{"formula": "trigonal Pt2ZrSe3Te3", "sg": "No. 156", "xc": "r²SCAN", "remark": "doubtful: it includes the strain energy of another functional's geometry", "E_f [eV/atom]": -0.62}